1. AuSb, sheet, on the lattice of InSb: PBE electron work function 4.0 eV